r2SCAN+rVV10 predicts that monolayer BiOI on VS2 has an E_vac(with sheet) − E_vac(without sheet) of -0.190 eV.
r2SCAN+rVV10 predicts that monolayer GeSe on a Cu(110) electrode (remark: the sheet didn't stay whole) has an E_vac(with sheet) − E_vac(without sheet) of -0.155 eV.
r2SCAN+rVV10 gives monolayer α-In2Se3 (octahedral In down) on an In(101) electrode an E_vac(with sheet) − E_vac(without sheet) of -0.119 eV.
r2SCAN+rVV10 predicts that monolayer phosphorene on a Pb(110) electrode has an E_vac(with sheet) − E_vac(without sheet) of 0.599 eV.
r2SCAN+rVV10 predicts that monolayer MoS2 on a WSi2(110) electrode (remark: the sheet didn't stay whole) has an E_vac(with sheet) − E_vac(without sheet) of 0.345 eV.
r2SCAN+rVV10 predicts that monolayer InSe on Ru(0001) has an E_vac(with sheet) − E_vac(without sheet) of -0.593 eV.
r2SCAN+rVV10 gives monolayer MoSe2 on a W(111) electrode an E_vac(with sheet) − E_vac(without sheet) of 0.196 eV.
r2SCAN+rVV10 predicts that monolayer ZrNCl on a Ga(010) electrode has an E_vac(with sheet) − E_vac(without sheet) of 0.226 eV.
r2SCAN+rVV10 gives monolayer SnS2 on a 1T-TaSe2 electrode an E_vac(with sheet) − E_vac(without sheet) of 0.213 eV.
r2SCAN+rVV10 predicts that monolayer ZrS2 on an AuAl2(111) electrode has an E_vac(with sheet) − E_vac(without sheet) of 0.881 eV.
r2SCAN+rVV10 gives monolayer α-In2Se3 (octahedral In down) on Pb(111) an E_vac(with sheet) − E_vac(without sheet) of 0.016 eV.
r2SCAN+rVV10 gives monolayer MoTe2 on an Ag(100) electrode an E_vac(with sheet) − E_vac(without sheet) of -0.103 eV.
r2SCAN+rVV10 predicts that monolayer antimonene on Al(100) has an E_vac(with sheet) − E_vac(without sheet) of -0.064 eV.
r2SCAN+rVV10 gives monolayer MoSSe (Se side down) on an Ag(100) electrode an E_vac(with sheet) − E_vac(without sheet) of 0.778 eV.
r2SCAN+rVV10 predicts that monolayer HfSe2 on Re(0001) has an E_vac(with sheet) − E_vac(without sheet) of -0.375 eV.
r2SCAN+rVV10 predicts that monolayer arsenene on a Cd(0001) electrode has an E_vac(with sheet) − E_vac(without sheet) of 0.222 eV.
r2SCAN+rVV10 gives monolayer WS2 on Ag(110) an E_vac(with sheet) − E_vac(without sheet) of 0.048 eV.
r2SCAN+rVV10 predicts that monolayer WSSe (S side down) on a 1T-TaSe2 electrode has an E_vac(with sheet) − E_vac(without sheet) of -0.760 eV.
r2SCAN+rVV10 gives monolayer GeSe on a 1T-TaS2 electrode an E_vac(with sheet) − E_vac(without sheet) of -0.376 eV.
r2SCAN+rVV10 gives monolayer BiOCl on a TaSe2 electrode an E_vac(with sheet) − E_vac(without sheet) of -0.019 eV.
r2SCAN+rVV10 predicts that monolayer PtS2 on an IrTe2 electrode has an E_vac(with sheet) − E_vac(without sheet) of 0.176 eV.
r2SCAN+rVV10 predicts that monolayer ZrNCl on a Cu(110) electrode has an E_vac(with sheet) − E_vac(without sheet) of 0.167 eV.
r2SCAN+rVV10 predicts that monolayer PtSe2 on Mg(10-10) has an E_vac(with sheet) − E_vac(without sheet) of 1.234 eV.
r2SCAN+rVV10 gives monolayer Bi2Se3 on a 1T-TaSe2 electrode an E_vac(with sheet) − E_vac(without sheet) of 0.042 eV.
r2SCAN+rVV10 predicts that monolayer PtSe2 on an Ag(111) electrode has an E_vac(with sheet) − E_vac(without sheet) of 0.244 eV.